Simulation summary

formula & symmetry & system & functional & remark & a$_{iso}$(¹⁴N) [MHz] & ¹⁴N anisotropic hyperfine constant b (A∥ = a + 2b) [MHz] & quadrupolar coupling constant C$_Q$ for nitrogen-14 [MHz] & EFG asymmetry parameter η & integrated spin magnetization in the atom's Voronoi volume [electrons] & s contribution to the site's PAW-sphere spin magnetisation [electrons] \\
\hline
wurtzite AlN & No. 186 & N-site vacancy adjacent to Ge incorporated on the Al sublattice (V$_\text{N}$–Ge$_\text{Al}$), charge -1, spin 1/2, about Cs symmetry, nucleus: N with 4 Al at 1.86 to 1.92 Å, 3.57 Å from the atom with the most spin, mean of 2 alike & hybrid DFT (HSE06) & this charge is never the stable one & 24.1 & 2.78 & 0.25 & 0.71 & 0.060 & 0.008 \\